DFT results

Crystal	System	Method	Remark	Quadrupole coupling eQVzz/h of ⁶⁹Ga [MHz]	Net spin on the atom (in its Voronoi cell) [electrons]
GaN	lithium–iron defect pair (Li_{Ga}–Fe_{Ga}), charge 0, spin 5/2, about C1 symmetry, nucleus: Ga with 4 N at 1.93 to 1.96 Å, 3.2 Å from the atom with the most spin	DD-PBE0 on HSE06 geometries	the ground state is unsure; may be spin-contaminated	11.5	0.018